DFT results

| crystal | space group | functional | field gradient Vzz (Au) [×10²¹ V/m²] | field gradient's asymmetry (Au) | quadrupole coupling size (Au) [MHz] | highest NQR line (Au) [MHz] |
|---|---|---|---|---|---|---|
| orthorhombic Ba2Au2Sn3 | Cmcm | r2SCAN meta-GGA | -11.1 | 0.95 | 147 | 84.0 |
| tetragonal Ti2Cu2Au | P4/mbm | r2SCAN meta-GGA | 29.7 | 0.00 | 393 | 196 |